- Mg4Rh2Ag3 (P-3m1), (10-10) surface, 15.4 Å film: r2SCAN mean distance to the nearest neighbour 2.670 Å, distance between the film's outermost nuclei 14.26 Å, shortest distance between two atoms 2.515 Å
- Hf5Fe4Al (P4/mmm), (101) face, 12.2 Å film: PBEsol mean distance to the nearest neighbour 2.629 Å, distance between the film's outermost nuclei 11.32 Å, shortest distance between two atoms 2.434 Å
- Ti5Sn, (100) film, about 8 Å thick, with Nb for the outermost Ti: PBEsol mean distance to the nearest neighbour 2.785 Å, height between the outermost atoms 6.557 Å, distance from a replaced site to the nearest atom of the rest of the film 2.726 Å
- TlFeBr3 (Pnma), (010) face, 5.7 Å film: PBEsol mean distance to the nearest neighbour 2.566 Å, distance between the film's outermost nuclei 5.655 Å, shortest distance between two atoms 2.343 Å
- SiO2 (silica) (P21/c), (001) face, 12.3 Å film: r2SCAN mean distance to the nearest neighbour 1.612 Å, distance between the film's outermost nuclei 11.33 Å, shortest distance between two atoms 1.598 Å
- Ca2AlTaO6 (P21/c), (010) surface, 5.4 Å film: HSE06 mean distance to the nearest neighbour 1.913 Å, distance between the film's outermost nuclei 4.814 Å, shortest distance between two atoms 1.747 Å
- La3CoGa3Sn2 (P-62m), (10-10) surface, 6.4 Å film: r2SCAN mean distance to the nearest neighbour 2.712 Å, distance between the film's outermost nuclei 4.724 Å, shortest distance between two atoms 2.515 Å
- LaPt4Zn2Al (R-3m), (10-10) surface, 4.9 Å film: r2SCAN mean distance to the nearest neighbour 2.545 Å, distance between the film's outermost nuclei 4.363 Å, shortest distance between two atoms 2.421 Å